Computed values

PBEsol ΔSCF on r2SCAN+rVV10 geometries run on adsorbate-free Pt (111) facet, Pt atom (in C9H15Pt; bonded to 8 C) of the adsorbed product of the step Pt(MeCp)Me3 → C9H15Pt* + H* (Pt(MeCp)Me3 dissociates at a C-H bond of the ring's methyl), adsorbed at a surface density of 0.94 × 10¹⁴ per cm² (remark: its lab check passed, but had no case like this; the program warned about the relaxation's electronic state; the product may have lower forms; a charge-transfer final state, so the main line may lie higher; less sure for a transition metal in a compound) finished: Pt 4f7/2 BE (vs. EF, one-point calibration to experiment) = 72.73 eV, Pt 4f7/2 chemical shift referenced to the substrate's own Pt 4f7/2 line = 1.67 eV
RPBE ΔSCF on r2SCAN+rVV10 geometries run on clean, distorted cubic TaN(100) surface, Pt atom (bonded to 4 C, and to Ta of the surface) of intact adsorbed Pt(MeCp)Me3, adsorbed at a surface density of 0.65 × 10¹⁴ per cm² (remark: its lab check passed, but had no case like this; the thin slab distorts; the surface is metastable, as it has a lower form; partly dissociated, with a bond stretched by over 18%; the slab is probably too thin, so it may be 0.4 eV off; its calibration, in a metal, may not carry over; less sure for a transition metal in a compound) finished: Pt 4f7/2 BE (vs. EF, one-point calibration to experiment) = 72.88 eV